1T-TiS2, Sn-on-S substitution, 1 out of 18
functional: r2SCAN+rVV10
lattice parameter a: 3.394 angstrom
c lattice constant: 5.776 angstrom
avg. dopant–NN distance (3 neighbors): 2.775 angstrom
change in average atomic volume: -0.323 %